gas-phase dissociative ionization e⁻ + HNEtMe → NEtMe + H⁺ + 2 e⁻, parent molecule: ethylmethylamine by B2GP-PLYP-D3(BJ)//ωB97X-D3(BJ) (remark: this method's mean absolute error is over its lab check's limit) -> thermochemical threshold energy at 0 K 17.43 eV
gas-phase dissociative ionization e⁻ + SnMeF → SnMe + F⁺ + 2 e⁻ by r²SCAN-D4//ωB97X-D3(BJ) (remark: not checked against measurements) -> thermochemical threshold energy at 0 K 22.63 eV
the gas-phase dissociative electron attachment e⁻ + Si(NCO) → Si⁻ + NCO by r²SCAN-D4//ωB97X-D3(BJ) (remark: not checked against measurements) -> thermochemical threshold energy at 0 K 3.13 eV
the gas-phase dissociative ionization e⁻ + CHClI → CHCl⁺ + I + 2 e⁻ by B2GP-PLYP-D3(BJ)//ωB97X-D3(BJ) (remark: not checked against measurements) -> thermochemical threshold energy at 0 K 11.43 eV
the gas-phase ion-pair formation e⁻ + EtCOMe → CH3CH2CO⁺ + CH3⁻ + e⁻, parent molecule: 2-butanone by r²SCAN-D4//ωB97X-D3(BJ) (remark: not checked against measurements) -> thermochemical threshold energy at 0 K 10.29 eV
gas-phase ion-pair formation e⁻ + Si(OH)(OEt) → Si(OEt)⁺ + OH⁻ + e⁻ by CCSD(T)//ωB97X-D3(BJ) (remark: not checked against measurements) -> thermochemical threshold energy at 0 K 9.64 eV
SiCl + H⁺ + 2e⁻ channel in the electron ionization of gas-phase SiHCl by ωB97M-V//ωB97X-D3(BJ) (remark: not checked against measurements) -> thermochemical threshold energy at 0 K 16.59 eV
gas-phase electron-impact dissociative ionization e + MnH(CO)₄ → MnH(CO)₃⁺ + CO + 2e by PBE0-D3(BJ)//ωB97X-D3(BJ) (remark: not checked against measurements; a ground state's spin is unsure) -> thermochemical threshold energy at 0 K 8.74 eV